DFT results

c-In2O3, substitutional titanium impurity at the indium site adjacent to interstitial oxygen, charge +2, spin 1/2, on the In site with 6 O at a mean 2.19 Å, about C1 symmetry, nucleus: In with 6 O at 2.10 to 2.31 Å, 4.52 Å from the atom with the most spin / HSE06 hybrid DFT (remark: the isotropic part lacks core polarization) / isotropic part of the ¹¹⁵In hyperfine interaction: -11.4 MHz / anisotropic ¹¹⁵In hyperfine interaction constant b (A∥ = a + 2b): -0.13 MHz
F-precovered Mo(321) (10.8 F per nm²) with adsorbed Si2H6, 1.11 nm² surface supercell / rev-vdW-DF2 (remark: this method missed its lab check on clean surfaces; an adsorbate has partly split; an adsorbed state may be short-lived; it may split as it lands) / adsorbate binding energy (negative = attractive): -1.31 eV / adsorption energy penalty vs. the clean surface (positive = weaker binding): 1.45 eV
3C-SiC in F-43m, substitutional boron impurity at the silicon site adjacent to carbon on the silicon site, 3C polytype, charge 0, spin 1/2, about Cs symmetry, nucleus: Si with 4 C at 1.88 to 1.92 Å, 4.32 Å from the atom with the most spin / r2SCAN on HSE06 geometries / net unpaired spin inside the atomic Voronoi polyhedron: 0.010 electrons
HfF4(-111), reaction Hf(NMe2)2* + 2 F* → Hf vacancy + HfF2(NMe2)2(g) at a top Hf atom (originally bonded to 6 F), surface unit cell of 1.78 nm² / r2SCAN+rVV10 (remark: not checked against measurements; a state may be metastable) / energy cost of releasing the etch product from the surface into the gas phase: 3.54 eV
bare Si(100), with buckled dimers (p(2×2)), reaction HfCl4 → HfCl3* + Cl* (dissociative adsorption), 1.18 nm² cell / r2SCAN+rVV10 (remark: not checked against measurements; a more strongly bound state lies off this path) / adsorption energy before reaction, E(adsorbed) − E(separated): -1.26 eV
GaMe3 adsorbed on bare Ru(10-10), coverage 1.09 per nm², reacted: split into GaCH3 (on Ru) and 2 × CH3 (on Ru), 2 Ga-C bonds opened / r2SCAN+rVV10 (remark: this method missed its lab check; other products may be lower) / reactive adsorption energy from the gas (negative if exothermic): -4.18 eV
Σ5 (210)[001] symmetric tilt grain boundary in CsCl-type NiAl, stretched perpendicular to the GB plane at 0 K, in-plane lattice parameters fixed, bicrystal of 88 sites, 5.7 Å minimum width, GBs 14 Å apart, energy cutoff of 450 eV, strain measured from the undoped bicrystal length, tension taken as positive / DFT (PBEsol) (remark: not fully relaxed) / stress along the loading direction at 15% strain: 12.3 GPa / stress along the loading direction at 18% strain: 13.0 GPa / stress along the loading direction at 21% strain: 12.5 GPa
InSb, substitutional potassium impurity at the indium site, Δμi = 0 for all elements, relative to the elemental phases / r2SCAN+rVV10 with HSE06 band edges (remark: an unsure finite-size correction; not converged with the cell's size; not checked against measurements) / ΔHf (EF = E_VBM + Eg/2): 1.65 eV / ground-state defect charge for EF − EV = Eg/2: 0.00 e
rutile MgF2 in P4_2/mnm, substitutional carbon impurity at the magnesium site / r2SCAN with HSE06 band edges (remark: such peaks were too low in GaN) / PL band maximum ħω_max for radiative capture of a CBM electron in charge state +1: 2.05 eV
HfZrO4 in Pc, W on Hf's site next to interstitial H, net spin 2 μB at charge +1 and 1 μB at charge 0, in a metastable form at charge 0 / r2SCAN meta-GGA (remark: this method missed its lab check) / (0/1+) defect level above the top of the valence band: 4.09 eV / donor ionization energy (0/1+): 0.38 eV
alpha-quartz SiO2 in P3221, Mg on Si's site next to S on O's site, charge +1, spin 1/2, about C1 symmetry, nucleus: Mg with 4 O at 1.84 to 2.16 Å, part of the defect, 3.45 Å from the atom with the most spin / PBEsol on HSE06 geometries (remark: this charge is never the stable one) / magnesium-25 quadrupole coupling constant eQV_zz/h: 19.9 MHz / net unpaired spin inside the atomic Voronoi polyhedron: 0.001 electrons
P substituting for Ta in amorphous Ni50Ta50, mean across local environments, one per site / RPBE on r2SCAN geometries (remark: not checked against measurements; a learned potential made the glass; only 2 sites gave a value; sites were chosen for an easy hop of the host's atom) / barrier to jump into a neighbouring Ta vacancy: 0.79 eV